Calculated properties

Task: estimate the r2SCAN+rVV10 result for NbKFr<sub>2</sub>Te<sub>4</sub> (I-42m, tetragonal).
Answer: atomic volume 45 Å³ per atom

Q: What does r2SCAN + SOC give for Ag2CrO4 (Fd-3m)?
A: The depth of the split-off band below the valence-band maximum is 0.078 eV, the valence-band spin splitting is 0.00 meV, the k-linear spin-splitting coefficient of the valence band is 0.00 eV Å, the spin-orbit-induced spin splitting in the conduction band is 0.00 meV and the conduction-band spin-splitting coefficient α is 0.00 eV Å.

Q: What does HSE06 give for BaZr4(AsO4)6 (R-3)?
A: The calculated direct band gap is 6.49 eV and the calculated E<sub>g</sub> (with SOC) is 6.46 eV.

Q: What does r2SCAN+rVV10 shifted to the HSE06 gap give for TiCs<sub>2</sub>Br<sub>2</sub>F<sub>4</sub> (I4/mmm, tetragonal)?
A: The optical absorption edge at 1 μm⁻¹ (direct transitions only) is 4.11 eV, the calculated optical absorption onset relative to E<sub>g</sub> is 0.04 eV, the optical absorption edge at 10 μm⁻¹ (direct transitions only) is 4.27 eV, the absorption coefficient at 589 nm from direct transitions is 0.00 per μm and the ideal solar cell efficiency for a 0.5 μm thick absorber with direct absorption only is 0.0 %.

Q: What does r2SCAN shifted to the HSE06 gap give for Sc(TeO$_{3}$)F (Pnna, #52)?
A: The a-axis refractive index at 589 nm is 1.90, the index of refraction for b-polarized light (589 nm) is 1.99 and the refractive index along the c axis at 589 nm is 1.95.

Task: estimate the r2SCAN result for PuB4 (P4/mbm).
Answer: per-atom electron population of the occupied Pu(6d) states 2.1, occupied Pu 6d band center relative to the Fermi level -4.54 eV, per-atom electron population of the occupied Pu(5f) states 5.3, occupied Pu 5f band center relative to the Fermi level -1.19 eV, per-atom electron population of the occupied B(2p) states 2.3 and occupied B 2p band center relative to the Fermi level -4.96 eV

Q: What does r2SCAN+rVV10 give for Y8Te3Se3S (R-3m)?
A: The atomic volume is 27 Å³ per atom.

Task: estimate the r2SCAN result for SnAuRhNi (F-43m, cubic).
Answer: per-atom electron population of the occupied Sn(5s) states 1.4, occupied Sn 5s band center relative to the Fermi level -8.51 eV, per-atom electron population of the occupied Sn(5p) states 2.8 and occupied Sn 5p band center relative to the Fermi level -4.35 eV

Task: estimate the r2SCAN+U result for Co<sub>3</sub>Li<sub>2</sub>F<sub>8</sub> (C2/m, monoclinic).
Answer: energy above the ground-state hull 60 meV per atom and density 3.80 g/cm³

Task: estimate the r2SCAN+U result for perovskite VCdO<sub>3</sub>.
Answer: magnetic moment per atom 0.0 Bohr magnetons per atom

Q: What does r2SCAN give for GaRu<sub>3</sub>Nb<sub>2</sub> (Cmmm, orthorhombic)?
A: The atomic volume is 15 Å³ per atom.

Task: estimate the r2SCAN result for ZnAuCu<sub>14</sub> (Amm2, orthorhombic).
Answer: per-atom electron population of the occupied Cu(3d) states 9.8, occupied Cu 3d band center relative to the Fermi level -2.98 eV, per-atom electron population of the occupied Au(5d) states 9.7, occupied Au 5d band center relative to the Fermi level -5.58 eV, per-atom electron population of the occupied Zn(3d) states 10 and occupied Zn 3d band center relative to the Fermi level -7.84 eV